Calculated properties

compound	symmetry	functional	density of states at the Fermi level [states/eV per atom]
InBSbAs	R3m	DFT-PBEsol	0.371